DFT results

Crystal & Space group & Method & Result \\
\hline
Ni3Zn & Pm-3m & r²SCAN+rVV10 & magnetic moment per atom 0.4 μ_B/atom \\
Sn2Mo2CGe3 & Pmm2 & PBEsol & min. optical phonon freq. at Γ (imag. as negative) -91.82 cm⁻¹ \\
Ag2ZnSiSe3S & P1 & LDA & electron effective mass m* 0.13 m_e \\
ordered ZrGe0.25Sn0.75 & P-43m & HSE06 & calculated VBM–CBM gap 0.2 eV \\
ordered ZrSi0.5Ge0.5 & Pmn2_1 & r²SCAN+SOC & calculated VBM–CBM gap 0.0 eV \\
NaO3 & P2_1 & r2SCAN & min. optical phonon freq. at Γ (imag. as negative) 80.79 cm⁻¹ \\
TaMoN2 & Pmma & optB86b-vdW & formation enthalpy -0.9 eV per atom \\
CaZrF6 & C2/m & r2SCAN & min. optical phonon freq. at Γ (imag. as negative) 17.00 cm⁻¹; mean electronic dielectric constant ε∞ 1.898; long-wavelength index of refraction (isotropic average) 1.378 \\